Crystal & Symmetry & Functional & Result \\
\hline
Mo19O48 & P1, #1 & r²SCAN+U & calculated direct gap Eg^dir 0.79 eV \\
AsI2SbZn4 & I-4, #82 & HSE06 & calculated direct gap Eg^dir 2.02 eV; mass density 4.95 g/cm3; energy relative to the most stable decomposition products 11 meV per atom \\